DFT results

Formula  Symmetry  Case  Theory  Result
Zr2FeRh  P4/mmm  -  GGA-PBEsol  electronic density of states near the Fermi level (within about 0.2 eV) 0.688 states/eV per atom; Fermi velocity averaged over the Fermi surface 4.025 10⁵ m/s; spin polarization ratio near the Fermi energy 31.97 %; arithmetic mean of the Voigt and Reuss shear moduli 47.81 GPa; VRH-averaged elastic modulus E 131.1 GPa; single-crystal elastic constant C11 240.9 GPa
MgGeZn3O5  Imm2  lattice fixed to that of MgCdZn3O5  SOGGA  electronic density of states near the Fermi level (within about 0.2 eV) 0.072 states/eV per atom
MgTiAu4  Cmmm  -  r²SCAN  electronic density of states near the Fermi level (within about 0.2 eV) 0.350 states/eV per atom
Cu7In  Fm-3m  -  r²SCAN  electronic density of states near the Fermi level (within about 0.2 eV) 0.229 states/eV per atom
B2 IrAl  Pm-3m  +2.25% biaxial strain in the (110) plane, other dimensions held  r2SCAN-L  electronic density of states near the Fermi level (within about 0.2 eV) 0.344 states/eV per atom; Fermi velocity averaged over the Fermi surface 3.366 10⁵ m/s; strain energy 20.80 meV/atom; mean in-plane stress σ∥ (positive = tensile) 10.89 GPa
ZrIrRhNi  Pmmm  -  mBEEF  electronic density of states near the Fermi level (within about 0.2 eV) 0.835 states/eV per atom; Fermi velocity averaged over the Fermi surface 3.671 10⁵ m/s
Au2GeSb  R-3m  -  r2SCAN+SOC  electronic density of states near the Fermi level (within about 0.2 eV) 0.432 states/eV per atom; Fermi velocity averaged over the Fermi surface 10.40 10⁵ m/s
MnRh2Al3  P4/mmm  -  HISS  electronic density of states near the Fermi level (within about 0.2 eV) 0.200 states/eV per atom; spin polarization ratio near the Fermi energy -36.83 %; maximum spin magnetic moment on a single atom 3.852 Bohr magnetons
Fe3Co4Ge  P4/mmm  -  LDA  electronic density of states near the Fermi level (within about 0.2 eV) 0.938 states/eV per atom; spin polarization ratio near the Fermi energy -59.65 %; maximum spin magnetic moment on a single atom 2.768 Bohr magnetons
Sc2AgGa3  Pmm2  at 16 GPa  HSE06  electronic density of states near the Fermi level (within about 0.2 eV) 0.389 states/eV per atom
TaSn  P213  -  GGA-PBEsol  electronic density of states near the Fermi level (within about 0.2 eV) 0.371 states/eV per atom; arithmetic mean of the Voigt and Reuss shear moduli 50.09 GPa; VRH-averaged elastic modulus E 135.9 GPa; single-crystal elastic constant C11 247.2 GPa; single-crystal elastic constant C12 114.0 GPa; single-crystal elastic constant C44 41.34 GPa
Ta3V2  I4/mmm  -  GGA-PBEsol  electronic density of states near the Fermi level (within about 0.2 eV) 1.580 states/eV per atom; arithmetic mean of the Voigt and Reuss shear moduli 52.26 GPa; VRH-averaged elastic modulus E 144.3 GPa; single-crystal elastic constant C11 285.4 GPa; single-crystal elastic constant C12 155.8 GPa; single-crystal elastic constant C13 160.9 GPa